Within r2SCAN, orthorhombic Sc3P2S (Immm, #71) is found to have a lightness (L*) of 64, a colour parameter a* of -1, a b* of -2 and a C* (CIELAB color) of 2.
monoclinic NiPd2Se4 (C2/m, #12) was studied in r2SCAN, where its lightness (L*) equals 85, its colour parameter a* equals -1, its b* equals 8 and its C* (CIELAB color) equals 9.